| formula | space group | system | method | remark | result |
|---|---|---|---|---|---|
| reaction Ru(EtCp)(dmpd)* → Ru(cyclo[C(CH2CH2)CHCHCHCH])(dmpd)* + H* on Ru(10-11) | - | dmpd: 2,4-dimethylpentadienyl | rev-vdW-DF2 | - | TS C···H distance (bond cleavage) 1.56 Å; abs(ν_imag) at the TS, rigid slab 951 cm⁻¹; q_Bader(ads) at the TS -0.35 e; change in forward activation energy on including zero-point energy -0.18 eV |
| low-density amorphous InGaZnO4 (5.24 g/cm³) | - | In atom (bonded to 5 O at 2.05 to 2.30 Å), pristine, quenched model 2 | r2SCAN with semicore states | such values missed their lab check, which had only other elements; a learned potential made the glass | C_Q (e²qQ/h) of ¹¹⁵In 274 MHz |
| Sc-substituted rutile TiO2 (8-f.u. supercell, 2 Sc_Ti, 1 oxygen vacancy) | - | (101) layer lattice-matched by strain to IrO2, lowest in energy of the arrangements tried, space group P1, parent rutile cell axes, single domain under constant strain at 0 K | DFT (PBEsol) | the same calculation in r2SCAN+rVV10 missed its lab check; undoped rutile TiO2 comes out much too soft | smallest principal value of the zero-frequency dielectric tensor 22.0; intermediate principal static dielectric constant 40.9; largest eigenvalue of the static dielectric tensor 52.0 |
| aqueous half-reaction [IrCl2(H2O)4]²⁺ + e⁻ ⇌ [IrCl2(H2O)4]⁺ | - | - | r2SCAN-D4/SMD//B3LYP-D4 with no outer waters and a literature proton hydration energy | the same calculation in ωB97M-V/SMD missed its lab check; the method's mean absolute error on like measurements is 0.26 V | standard electrode potential vs SHE 1.75 V |
| SnO2 (P42/mnm) doped on the Sn site at an atomic ratio Hf/(Hf+Sn) of 6.25% (1.7×10²¹ cm⁻³) | - | periodic array of neutral dopants, at the undoped r2SCAN lattice, site symmetry mmm | r2SCAN meta-GGA | not checked against measurements | mean nearest-neighbour distance of hafnium 2.070 Å; shortest bond length around Hf 2.069 Å; maximum nearest-neighbor (NN) distance d_max of Hf 2.071 Å; off-centre displacement of hafnium 0.00 Å; average first-nearest-neighbor (1NN) distance at the host site prior to substitution 2.064 Å |
| SiClF3(ads) → SiF3(ads) + Cl(ads) on Si-terminated C54-phase TiSi2(111) | - | - | r2SCAN+rVV10//rev-vdW-DF2 | not checked against measurements | ΔrE for separately adsorbed species -0.40 eV |
| bare Ir(111) surface | - | N atom (bonded to N and C, and to Ir of the surface) of intact adsorbed benzotriazole, θ = 0.98 nm⁻² | r2SCAN on r2SCAN+rVV10 geometries | - | ground-state partial charge on N from Bader analysis -0.65 e; Bader charge of N with the core hole (hole charge included) -0.81 e; core-hole-induced increase in the adsorbate's Bader electron count (overestimates CT) 0.91 |
| alpha-quartz SiO2 | P3221 | As on Si's site next to interstitial H, net spin 0 μB at charge +2 and 1 μB at charge +1 | HSE06 hybrid DFT | it has rearranged away from the named sites; one charge is never the lowest (negative U); the pair isn't bound at some charges | (2+/+) thermodynamic transition level above the valence band edge 2.91 eV; (2+/+) thermodynamic transition level below the conduction band edge 4.91 eV |
| bare W(110) surface | - | O atom (bonded to H and C, and to W of the surface) of intact adsorbed EtCOOH, θ = 0.88 nm⁻² | r2SCAN on r2SCAN+rVV10 geometries | - | ground-state partial charge on O from Bader analysis -1.19 e; Bader charge of O with the core hole (hole charge included) -0.84 e; core-hole-induced increase in the adsorbate's Bader electron count (overestimates CT) 0.54 |
| monoclinic HfO2 | P21/c | N on O's site next to N on O's site, charge +3, at a 3-fold site of O, C1 symmetry, local vibrational mode: the only one, mainly a stretch of N-N | PBEsol at r2SCAN's lattice | its lab check passed, but had no case like this | harmonic wavenumber ν̃ 1825 cm⁻¹ |
| formation of O⁺ and ZrH2 by cleavage of the rearranged molecular ion Zr(O)H2⁺ in the gas phase | - | - | ωB97M-V//ωB97X-D3(BJ) | not checked against measurements | D(0 K) 14.29 eV |
| Ir–Hg pair (neutral atoms, isolated) | - | in the lowest electronic state located | scalar-relativistic r2SCAN | - | energy spacing of the two most stable electronic configurations identified at an interatomic distance of 1.4 Å 0.48 eV; energy spacing of the two most stable electronic configurations identified at an interatomic distance of 1.5 Å 0.27 eV; energy spacing of the two most stable electronic configurations identified at an interatomic distance of 1.6 Å 0.06 eV; energy spacing of the two most stable electronic configurations identified at an interatomic distance of 1.8 Å 0.16 eV; energy spacing of the two most stable electronic configurations identified at an interatomic distance of 2 Å 0.23 eV; energy spacing of the two most stable electronic configurations identified at an interatomic distance of 2.2 Å 0.14 eV |
| (110) face of CsCl-type RhAl with an isolated C adatom in each surface cell | - | lateral cell area of 100 Å² | PBEsol + Boltzmann transport | the same calculation in r2SCAN missed its lab check on pure metals; a wider cell would probably scatter more | diffusivity of surface scattering, 1 - p (0 if perfectly specular) 0.464; surface-scattering contribution to the resistivity–thickness product per surface, thick-film limit, averaged over current directions 12.85 μΩ cm nm; surface-scattering contribution to the resistivity–thickness product per surface, thick-film limit, current along [001] 14.80 μΩ cm nm; surface-scattering contribution to the resistivity–thickness product per surface, thick-film limit, current along [1-10] 10.86 μΩ cm nm; σd (diffuse scattering, per defect) 36.3 Å²; ρt (defective) − ρt (clean), scaled to an areal defect density of 1 nm⁻² 10.07 μΩ cm nm |
| the gas-phase reaction HfCl4 + Si(NH2)4 → Hf(NH2)Cl3 + SiCl(NH2)3 | - | second reactant: a molecular model of an amino group; surface modeled: silicon nitride | ωB97M-V//ωB97X-D3(BJ) | not checked against measurements; the pair has a much lower bound form, so the molecule may stay on the site instead | ΔH_rxn at 298 K 33.0 kJ/mol; ΔG_rxn (100 °C, 1 bar) 9.7 kJ/mol; ΔG_rxn (200 °C, 1 bar) 3.4 kJ/mol; ΔG_rxn (300 °C, 1 bar) -2.8 kJ/mol; ΔG_rxn (400 °C, 1 bar) -9.1 kJ/mol |
| otherwise H-passivated (110) surface of Si | - | band of the antisymmetric Si-H stretch of SiH3 bonded to Si (one mode per cell) at the reacting site after the step Si2H6(g) → Si2H5* + H* (at two bonded surface atoms (bare Ge and bare Ge)), slab model with a cell area of 1.3 nm² | rev-vdW-DF2 | not checked against measurements; the product may have lower forms | IR band intensity per simulation cell (electric field along the surface normal) 1.9 km/mol |
| hydrogen-covered silicon (001) 2×1 surface | - | reaction SiH3(g) + H* → SiH4(g) (abstraction by a radical) at a surface Ge atom next to Ge, 2.36 nm² simulation cell | r2SCAN+rVV10 | - | transition-state interatomic distance of the Si–H bond made in the reaction 2.06 Å; TS bond length of the Ge–H bond that is cleaved 1.61 Å; lower bound on ν_imag at the transition state 619 cm⁻¹ |
| the reaction Ta(cyclo[CCHCHCHCH])(CO)4* → Ta(CO)4* + cyclo[CCHCHCHCH]* on Si-terminated TaSi2(10-12) | - | - | harmonic transition-state theory on RPBE//rev-vdW-DF2 | the surface itself rearranges; the barrier may be far too high, as the path may not begin at the reactant's lowest pose | log10 of the forward rate constant in s⁻¹ at 200 °C 12.8; log10 of the forward rate constant in s⁻¹ at 300 °C 13.1; log10 of the forward rate constant in s⁻¹ at 400 °C 13.1; log10(k_rev/s⁻¹) at 300 °C, per site at unit coverages 3.6 |
| Ga–Hg pair (neutral atoms, isolated) | - | head-on impact, CM-frame energies, lowest electronic state obtained | scalar-relativistic Hartree-Fock | not checked against measurements | r_min at 1 eV 2.332 Å; r_min at 3 eV 2.030 Å; r_min at 10 eV 1.716 Å; r_min at 30 eV 1.444 Å; r_min at 100 eV 1.164 Å; r_min at 300 eV 0.920 Å |
| antimony adatom on a free-standing trigonal-prismatic (2H) WSe2 monolayer | - | - | HSE06 hybrid DFT | - | lowest-energy charge state for a mid-gap Fermi level 0.00 e; maximum stable charge state 1 e; lowest thermodynamically stable charge state 0.00 e |
| cobalt silicide CoSi | No. 198 | freestanding nanowire (growth direction [100], diameter 0.43 nm), 6-atom Co3Si3 repeat unit | PBEsol on rescaled r2SCAN geometries | not checked against measurements; partly reconstructed from the ideal cut | excess energy with respect to bulk at 0 K 1.647 eV atom⁻¹; (E − E_bulk)/A at 0 K (A the nominal surface area) 2.68 J m⁻² |
| CH2CHCH(ads) → CHCHCH(ads) + H(ads) on the Rh(211) surface | - | - | optB88-vdW//rev-vdW-DF2 | the same calculation in rev-vdW-DF2 missed its lab check | transition-state energy relative to the adsorbed reactant 0.57 eV |
| bcc Mo Σ5 (310)[001] symmetrical tilt grain boundary with Zr impurity | - | solute coverage of one atom per 0.78 nm² | DFT (PBEsol) | the same calculation in r2SCAN missed its lab check | segregation energy at the preferred site with respect to the substitutional position in bulk Mo (negative = exothermic) -0.45 eV |
| N2H4 adsorbate on β-phase Si3N4(0001) with 6.0 F and 6.0 NH per nm² | - | molecular adsorption, coverage 0.67 nm⁻² | ωB97M-V//r2SCAN+rVV10 | not checked against measurements | adsorption energy (negative if bound) -0.52 eV |
| beta-Ga2O3 | C2/m | N on O's site next to interstitial H, charge 0, at a 3-fold site of O, Cs symmetry, local vibrational mode: the highest of 3, mainly a stretch of N-H | r2SCAN meta-GGA | the neighbours' giving way would lower it by roughly 1% | 1D anharmonic fundamental frequency along this mode 2974 cm⁻¹; anharmonic first-overtone frequency 5694 cm⁻¹; anharmonic v = 0 → 1 transition wavenumber on deuteration (H → D) 2217 cm⁻¹; ν(H)/ν(D) (anharmonic) 1.341; (ν_anh − ν_harm)/ν_harm -7.2 % |